At the r²SCAN level, C at the [1-10] Σ11 (332) symmetric tilt grain boundary in bcc W (1 solute atom per 0.94 nm²) (remark: this method missed its lab check) shows an impurity segregation energy at the preferred site with respect to an interstitial position in bulk W (negative = exothermic) of -2.80 eV.